Simulation summary

## TiRuTe (F-43m)
r2SCAN results
dE_g/dP: 0.6 meV/GPa
theoretical band gap volume deformation potential: -0.10 eV
theoretical direct-gap volume deformation potential aV: -7.87 eV
bulk modulus (K): 158 GPa

## orthorhombic WO2F2 (tungsten dioxydifluoride) (Pmc21, #26)
r2SCAN+rVV10 results
dE_g/dP: -69.9 meV/GPa
theoretical band gap volume deformation potential: 0.95 eV
theoretical direct-gap volume deformation potential aV: 0.88 eV
bulk modulus (K): 13.5 GPa